DFT results

Q: What does DFT (PBE) give for tetragonal CuBaO in I4/mmm, #139?
A: The density is 5.81 g cm⁻³, the energy relative to competing phases is 509 meV per atom, the cohesive energy Ec is 4.01 eV/atom and the DOS at the Fermi level is 0.35 per eV per atom.

Task: estimate the HSEsol result for tetragonal TlNaTe2 in I4/mcm, #140.
Answer: calculated Eg (direct) 0.51 eV, density 6.54 g cm⁻³ and energy relative to competing phases 23 meV per atom

Task: estimate the r2SCAN+rVV10 result for orthorhombic Al2FeMn5 in Amm2, #38.
Answer: magnetization M 0.56 μB/atom

Task: estimate the HSE06 hybrid DFT result for monoclinic Al2Be2Se5 in P21, #4.
Answer: calculated Eg (direct) 4.01 eV